First-principles data

| Crystal | Space group | Method | Cell volume per atom [Å³/atom] |
|---|---|---|---|
| Fe14AlGe | Cmmm | r²SCAN | 11.9 |
| Ba3Zn3Ga | C2/m | r²SCAN | 31.8 |
| RbAc2CuS4 | Cmcm | r2SCAN+rVV10 | 28.2 |
| Sc4Cr2Si3C3 | C2/c | r²SCAN | 13.9 |
| NdRhIn5 | P4/mmm | r²SCAN | 23.5 |
| Fe9Ir3B4 | Pm | r²SCAN | 10.6 |
| MgRh2Si | P4/mmm | r²SCAN | 13.6 |
| CsAl(SeO4)2 | P-3 | r²SCAN | 16.0 |